Simulation summary

[an independent-particle absorption spectrum (r2SCAN+rVV10, shifted to G0W0's gap)] rhombohedral MgTeCl6 in R-3: birefringence (λ = 230 nm) = 0.317, refractive index at 230 nm = 2.67, calculated absorption onset offset E_onset − Eg = 0.17 eV
[an independent-particle absorption spectrum (r2SCAN, shifted to G0W0's gap)] tetragonal LiAlTiO4 in P4_122: birefringence (λ = 230 nm) = 0.028, refractive index at 230 nm = 2.32, calculated absorption onset offset E_onset − Eg = 0.18 eV
[an independent-particle absorption spectrum (r2SCAN, shifted to G0W0's gap)] thortveitite-type dicalcium diarsenate: birefringence (λ = 230 nm) = 0.018, refractive index at 230 nm = 1.74, calculated absorption onset offset E_onset − Eg = 0.05 eV
[an independent-particle absorption spectrum (r2SCAN, shifted to G0W0's gap)] triclinic As8O11 in P1: birefringence (λ = 230 nm) = 0.298, refractive index at 230 nm = 2.08, calculated absorption onset offset E_onset − Eg = 0.00 eV